Calculated properties

At the OFR2 level, TiIrGe (space group P-6m2) shows a formation energy of -0.72 eV per atom.

According to PET-OMAD-S (machine-learned potential), La3Ga (space group I4/mmm) has a formation energy of -0.38 eV per atom.

At the TPSS level, MgGa4As4Se (space group R3m) (remark: doubtful: it includes the strain energy of another functional's geometry) shows a formation energy of -0.50 eV per atom.

According to DFT-r2SCAN, VHf2NbC4 (space group Cmmm) has a formation energy of -0.80 eV per atom.

According to PET-MAD-S 1.6 (machine-learned potential), InAl2B2As5 (space group Imm2) has a formation energy of -0.18 eV per atom.

According to SevenNet-0 (machine-learned potential), K2NaAgF6 (space group Fm-3m) has a formation energy of -2.10 eV per atom.

At the DFT-PBEsol level, TiSiC2 (space group P-4m2) shows a formation energy of -0.05 eV per atom.

According to RPA@PBEsol, NbIrNiAl (space group F-43m) (remark: doubtful: it includes the strain energy of another functional's geometry) has a formation energy of -0.55 eV per atom.

According to DFT-r2SCAN, Sb2CrO2Te3 (space group I4/mmm) has a formation energy of -0.51 eV per atom.

According to DFT-r2SCAN, Lu2ScBiO6 (space group R3) has a formation energy of -3.15 eV per atom.

According to DFT-PBEsol, In2Al2PSb3 (space group R3m) has a formation energy of -0.13 eV per atom.

At the DFT-PBEsol level, BeCu2GeSeS3 (space group Cm) shows a formation energy of -0.49 eV per atom.

According to DFT (LDA), Hf2GaN (space group P63/mmc) (remark: doubtful: it includes the strain energy of another functional's geometry) has a formation energy of -1.35 eV per atom.

At the r2SCAN+D3(BJ) level, ScVO4 (space group C2/m) shows a formation energy of -3.06 eV per atom.

At the rVV10 level, H4SnNBr3 (space group R3) (remark: doubtful: it includes the strain energy of another functional's geometry) shows a formation energy of -0.73 eV per atom.

At the DFT-PBEsol level, In2Al2N3As (space group Pmm2) shows a formation energy of -0.40 eV per atom.